DFT results

Within MACE-MPA-0+D3(BJ) (machine-learned potential), CdI2-type SiS₂ [P-3m1] (+3% biaxial strain in the (0001) plane, other dimensions held) is found to have an E_strain of 26.62 meV/atom and an average in-plane stress (tensile positive) of 7.080 GPa.

Within rev-vdW-DF2, NaCl-type SrO (-0.8% uniaxial strain along [111]) is found to have an E_strain of 0.484 meV/atom and a σ (uniaxial, tension positive) of -1.095 GPa.

Within PBEsol, rhombohedral AlN [R3m] (+1.6% uniaxial strain along [0001], other dimensions held) is found to have an E_strain of 3.330 meV/atom and a σ (uniaxial, tension positive) of 6.503 GPa.

Si5C [P3m1] (+0.8% biaxial strain in the (0001) plane) was studied in MACE-MPA-0 (machine-learned potential), where its E_strain equals 0.970 meV/atom and its average in-plane stress (tensile positive) equals 1.136 GPa.

Within PBEsol, tetragonal SnGe₆Si [I-4] (+2% biaxial strain in the (001) plane) is found to have an E_strain of 6.623 meV/atom and an average in-plane stress (tensile positive) of 2.178 GPa.

Within PBEsol, monoclinic Ba₂CdB₂O₆ [C2/m] (+3% uniaxial strain along [010], other dimensions held) is found to have an E_strain of 7.438 meV/atom and a σ (uniaxial, tension positive) of 5.724 GPa.

Within PET-OMAD-S+D3(BJ) (machine-learned potential), InO [I4/mmm] (-1% biaxial strain in the (001) plane) is found to have an E_strain of 1.899 meV/atom and an average in-plane stress (tensile positive) of -1.728 GPa.

orthorhombic In₂TeS [Pmn2₁] (+1.2% uniaxial strain along [001]) was studied in PBEsol, where its E_strain equals 0.973 meV/atom and its σ (uniaxial, tension positive) equals 0.948 GPa.

Within EAM (force field), orthorhombic Pd₅Ag₃ [Cmmm] (+1.6% uniaxial strain along [010], other dimensions held) is found to have an E_strain of 2.128 meV/atom and a σ (uniaxial, tension positive) of 2.692 GPa.

Within PET-OMat-S (machine-learned potential), tetragonal GeSi₅ [I-4m2] (-2% uniaxial strain along [110]) is found to have an E_strain of 2.870 meV/atom and a σ (uniaxial, tension positive) of -2.194 GPa.

Within PBEsol, tetragonal ZrSnO₄ [I-4m2] (+2.4% biaxial strain in the (001) plane, other dimensions held) is found to have an E_strain of 17.67 meV/atom and an average in-plane stress (tensile positive) of 8.235 GPa.

C40 MoSi₂ (+5.4% shear strain between [1-100] and [0001]) was studied in r2SCAN+D3(BJ), where its E_strain equals 19.28 meV/atom and its shear stress equals 8.712 GPa.

rhombohedral KNbO₃ [R3m] (+1.6% biaxial strain in the (11-20) plane) was studied in MS0, where its E_strain equals 3.988 meV/atom and its average in-plane stress (tensile positive) equals 3.248 GPa.

hexagonal SnGe [P-6m2] (+1.5% uniaxial strain along [0001], other dimensions held) was studied in GFN1-xTB (tight binding), where its E_strain equals 2.402 meV/atom and its σ (uniaxial, tension positive) equals 1.747 GPa.

Within MACE-MPA-0 (machine-learned potential), tetragonal Ba₅In [P4/mmm] (-1.2% biaxial strain in the (100) plane) is found to have an E_strain of 1.148 meV/atom and an average in-plane stress (tensile positive) of -0.280 GPa.

orthorhombic MgCd₂Zn₂S₅ [Imm2] (-0.5% biaxial strain in the (001) plane) was studied in PET-OMat-S (machine-learned potential), where its E_strain equals 0.228 meV/atom and its average in-plane stress (tensile positive) equals -0.317 GPa.

Within CHGNet 0.3.0 (machine-learned potential), Mg2EuAs2 [P-3m1] (-1% biaxial strain in the (0001) plane) is found to have an E_strain of 1.163 meV/atom and an average in-plane stress (tensile positive) of -0.737 GPa.

tetragonal Cu₂ZnGeTe₄ [I-42m] (-1.5% uniaxial strain along [110]) was studied in r2SCAN, where its E_strain equals 1.361 meV/atom and its σ (uniaxial, tension positive) equals -1.060 GPa.

tetragonal HgZn₄Te₅ [I-4m2] (+3.6% shear strain between [100] and [001]) was studied in PBEsol, where its E_strain equals 3.415 meV/atom and its shear stress equals 1.042 GPa.

monoclinic ZnCdGa₄O₈ [C2/m] (+2.4% shear strain between [001] and [010]) was studied in GFN1-xTB (tight binding), where its E_strain equals 0.442 meV/atom and its shear stress equals 0.514 GPa.

Within LDA, rhombohedral Rb₃NbSeTe₃ [R3m] (-1.2% biaxial strain in the (0001) plane) is found to have an E_strain of 1.007 meV/atom and an average in-plane stress (tensile positive) of -0.303 GPa.

rhombohedral ScInN₂ [R-3m] (-1.5% biaxial strain in the (0001) plane) was studied in PET-OMAD-S (machine-learned potential), where its E_strain equals 7.194 meV/atom and its average in-plane stress (tensile positive) equals -6.666 GPa.

Within SCAN, cubic MgTe [F-43m] (+4.5% shear strain between [001] and [110]) is found to have an E_strain of 4.080 meV/atom and a shear stress of 0.854 GPa.

Within r2SCAN+D3(BJ)-ATM, hexagonal K₂NaBi [P6₃/mmc] (-3% biaxial strain in the (0001) plane) is found to have an E_strain of 9.007 meV/atom and an average in-plane stress (tensile positive) of -1.324 GPa.